## 4H-SiC [P63mc], Mo on Si's site, on the quasi-cubic site of Si, net spin 1 μB at charge +1 and 2 μB at charge 0
DD-r2SCAN results
remark: such values missed their lab check
lattice relaxation energy in charge state +1, starting from the relaxed structure of charge state 0: 0.34 eV
Huang–Rhys factor in charge state +1, starting from the geometry of charge state 0: 4.0
effective phonon energy at charge +1, +1/0 configuration coordinate: 76 meV
lattice relaxation energy in charge state 0, starting from the relaxed structure of charge state +1: 0.34 eV
Huang–Rhys factor in charge state 0, starting from the geometry of charge state +1: 4.0
effective phonon energy at charge 0, +1/0 configuration coordinate: 75 meV

## α-quartz silicon(IV) oxide, Be-on-Si substitution, N↑ − N↓ equivalent to 1 μB at q = +1 and 0 μB at q = 0
DD-r2SCAN results
remark: the same atoms are lower as another defect; the spin is unsure; such values missed their lab check
lattice relaxation energy in charge state +1, starting from the relaxed structure of charge state 0: 1.58 eV
Huang–Rhys factor in charge state +1, starting from the geometry of charge state 0: 35
effective phonon energy at charge +1, +1/0 configuration coordinate: 39 meV
lattice relaxation energy in charge state 0, starting from the relaxed structure of charge state +1: 1.78 eV
Huang–Rhys factor in charge state 0, starting from the geometry of charge state +1: 35
effective phonon energy at charge 0, +1/0 configuration coordinate: 44 meV

## baddeleyite-type hafnium(IV) oxide, Au interstitial defect, N↑ − N↓ equivalent to 1 μB at q = +2 and 0 μB at q = +1
DD-r2SCAN results
remark: one charge is never the lowest (negative U); such values missed their lab check
lattice relaxation energy in charge state +2, starting from the relaxed structure of charge state +1: 1.85 eV
lattice relaxation energy in charge state +1, starting from the relaxed structure of charge state +2: 1.78 eV

## diamond cubic Si [Fd-3m], Ta on Si's site, net spin 0 μB at charge +1 and 1 μB at charge 0
DD-r2SCAN results
remark: such values missed their lab check
lattice relaxation energy in charge state +1, starting from the relaxed structure of charge state 0: 0.08 eV
lattice relaxation energy in charge state 0, starting from the relaxed structure of charge state +1: 0.54 eV

## monoclinic indium gallium zinc oxide [P2/m, monoclinic], P-on-O substitution, cation-ordered structure, O site coordinated by 2 Ga + 2 Zn, average distance 2.03 Å, total magnetic moment 0 μB for q = +1 and 1 μB for q = 0, metastable configuration for q = +1
DD-r2SCAN results
remark: one charge is never the lowest (negative U); from an extrapolated curve; such values missed their lab check
lattice relaxation energy in charge state 0, starting from the relaxed structure of charge state +1: 2.80 eV

## β-trisilicon tetranitride [P63/m, hexagonal], H–O complex (H(i)–O(i)), total spin moment of 1 μB in the 0 charge state and 0 μB in the -1 charge state, with a metastable structure in the 0 charge state
r²SCAN results
remark: one charge is never the lowest (negative U); from an extrapolated curve; such values missed their lab check
lattice relaxation energy in charge state 0, starting from the relaxed structure of charge state -1: 1.06 eV
Huang–Rhys factor in charge state 0, starting from the geometry of charge state -1: 23

## hexagonal gallium mononitride, Ir-on-Ga substitution, N↑ − N↓ equivalent to 1 μB at q = +1 and 2 μB at q = 0
DD-r2SCAN results
remark: such values missed their lab check
lattice relaxation energy in charge state +1, starting from the relaxed structure of charge state 0: 0.65 eV
Huang–Rhys factor in charge state +1, starting from the geometry of charge state 0: 21
effective phonon energy at charge +1, +1/0 configuration coordinate: 27 meV
lattice relaxation energy in charge state 0, starting from the relaxed structure of charge state +1: 0.63 eV
Huang–Rhys factor in charge state 0, starting from the geometry of charge state +1: 20
effective phonon energy at charge 0, +1/0 configuration coordinate: 27 meV